With BLYP, we obtain for a (112̄0)-oriented surface of CaMgAu₂ (R3̄m) (9.3-Å-thick slab) an electronic density of states near the Fermi level (within about 0.2 eV) of 0.408 states/eV per atom. Calculations on a (110)-oriented surface of WRu₃Si₂ (P4/mmm) (8.1-Å-thick slab) with r²SCAN+SOC (remark: doubtful) yield an electronic density of states near the Fermi level (within about 0.2 eV) of 0.465 states/eV per atom. Calculations on a (001)-oriented surface of MnPd₁₀ (C2/m) (17.7-Å-thick slab) with r2SCAN yield an electronic density of states near the Fermi level (within about 0.2 eV) of 1.081 states/eV per atom, a spin polarization near E_F of -38.33 % and a largest atomic spin magnetic moment of 4.267 Bohr magnetons. Calculations on a (112̄0)-oriented surface of BaCa₆ (R3̄) (8.2-Å-thick slab) with r2SCAN yield an electronic density of states near the Fermi level (within about 0.2 eV) of 1.430 states/eV per atom. With TM, we obtain for a (111)-oriented surface of Cu₂P (Fm3̄m) (9.4-Å-thick slab) an electronic density of states near the Fermi level (within about 0.2 eV) of 0.536 states/eV per atom. Calculations on a (100)-oriented surface of Pd₅Te₂ (C2/m) (12.4-Å-thick slab) with PBEsol (remark: doubtful: the cells may differ in a second way, such as a distortion that only some of them made, so their differences needn't come from the stated change) yield an electronic density of states near the Fermi level (within about 0.2 eV) of 0.629 states/eV per atom. Calculations on a (001)-cut slab of TaPt₂ (~8 Å thick ({11-20} of the parent hexagonal lattice), outermost Ta replaced by Al) with r2SCAN yield an electronic density of states near the Fermi level (within about 0.2 eV) of 0.541 states/eV per atom. Calculations on Sc5RhAg4 (P4/mmm) with r2SCAN (remark: doubtful) yield an electronic density of states near the Fermi level (within about 0.2 eV) of 0.727 states/eV per atom. With PBEsol, we obtain for a (001)-oriented surface of MgYPd (Pnma) (12.8-Å-thick slab) an electronic density of states near the Fermi level (within about 0.2 eV) of 0.803 states/eV per atom. With LDA, we obtain for TiPtGe₂ (Pmc2₁) an electronic density of states near the Fermi level (within about 0.2 eV) of 0.581 states/eV per atom. With HSE06, we obtain for a (001)-oriented surface of TaGe (P2₁3) (10.2-Å-thick slab) an electronic density of states near the Fermi level (within about 0.2 eV) of 0.270 states/eV per atom. With r2SCAN, we obtain for a (010)-oriented surface of YPtAl (Pnma) (8.7-Å-thick slab) an electronic density of states near the Fermi level (within about 0.2 eV) of 0.542 states/eV per atom. Calculations on the (100) surface of CuZn2Al (Pmmn) (4.3 Å film) with HISS yield an electronic density of states near the Fermi level (within about 0.2 eV) of 0.303 states/eV per atom. Calculations on a (001)-oriented surface of ScIrO₄ (P2₁/c) (10.5-Å-thick slab) with PBEsol yield an electronic density of states near the Fermi level (within about 0.2 eV) of 0.619 states/eV per atom. With vdW-DF-cx, we obtain for the (001) surface of VSnS4 (P21/c) (12.4 Å film) an electronic density of states near the Fermi level (within about 0.2 eV) of 0.368 states/eV per atom, a spin polarization near E_F of 26.46 % and a largest atomic spin magnetic moment of 1.555 Bohr magnetons. Calculations on a (112̄0)-cut slab of Mg₄Pt₂GaGe (thickness ≈ 11 Å, indices referred to the ordered cell, Hg substituted for the outermost Mg) with PBEsol (remark: doubtful) yield an electronic density of states near the Fermi level (within about 0.2 eV) of 0.345 states/eV per atom. Calculations on a (101)-cut slab of TiAg (t ≈ 14 Å, outermost Ag atoms replaced with Cu) with PBEsol yield an electronic density of states near the Fermi level (within about 0.2 eV) of 0.748 states/eV per atom. Calculations on a (100)-oriented surface of Ti₂PdSi₂ (P4/mbm) (9.3-Å-thick slab) with optB88-vdW yield an electronic density of states near the Fermi level (within about 0.2 eV) of 0.877 states/eV per atom. With HSE06, we obtain for a (0001)-oriented surface of AuAl (P6₃/mcm) (4.8-Å-thick slab) (remark: doubtful) an electronic density of states near the Fermi level (within about 0.2 eV) of 0.288 states/eV per atom. Calculations on a (010)-cut slab of CaAuZn₂ (≈10-Å-thick layer, indices in the ordered crystal's lattice basis) with HSE06 yield an electronic density of states near the Fermi level (within about 0.2 eV) of 0.479 states/eV per atom. Calculations on BaNi2Ga2 (I4/mmm) with r²SCAN+rVV10 yield an electronic density of states near the Fermi level (within about 0.2 eV) of 0.611 states/eV per atom. Calculations on a free-standing 2D crystal of NbMo₂S₅Se (Cm) (1 layer thick) with N12 yield an electronic density of states near the Fermi level (within about 0.2 eV) of 0.341 states/eV per atom. Calculations on a (010)-oriented surface of BaGa₂Ge₂ (Cmcm) (10.7-Å-thick slab) with HSEsol yield an electronic density of states near the Fermi level (within about 0.2 eV) of 0.284 states/eV per atom. With LDA, we obtain for Sc₂HfIn (P4/mmm) an electronic density of states near the Fermi level (within about 0.2 eV) of 0.973 states/eV per atom and a Fermi velocity averaged over the Fermi surface of 3.103 10⁵ m/s. With HSE06, we obtain for the (11-20) surface of TiTaCN (R3m) (6.1 Å film) an electronic density of states near the Fermi level (within about 0.2 eV) of 0.263 states/eV per atom. With PBEsol, we obtain for a (010)-oriented surface of ZrNb₂C₃ (Immm) (4.5-Å-thick slab) an electronic density of states near the Fermi level (within about 0.2 eV) of 0.408 states/eV per atom. With r²SCAN+rVV10, we obtain for LiMgPtSb (F-43m) an electronic density of states near the Fermi level (within about 0.2 eV) of 0.091 states/eV per atom. With LDA, we obtain for a (100)-oriented surface of Ca₂Au₂Zn (P4/mbm) (11.0-Å-thick slab) (remark: doubtful) an electronic density of states near the Fermi level (within about 0.2 eV) of 0.473 states/eV per atom. Calculations on a (100)-oriented surface of PtPd₈Zn₂ (C2/m) (20.1-Å-thick slab) with mBEEF yield an electronic density of states near the Fermi level (within about 0.2 eV) of 1.073 states/eV per atom. With N12-SX, we obtain for a (112̄0)-oriented surface of ScInAl (P6̄m2) (11.6-Å-thick slab) an electronic density of states near the Fermi level (within about 0.2 eV) of 0.361 states/eV per atom. Calculations on a (110)-oriented surface of Sr₂MgAu (P4/mmm) (16.1-Å-thick slab) with TASK yield an electronic density of states near the Fermi level (within about 0.2 eV) of 0.710 states/eV per atom. With r²SCAN+SOC, we obtain for Sn₃CuO₄ (Amm2) an electronic density of states near the Fermi level (within about 0.2 eV) of 0.220 states/eV per atom.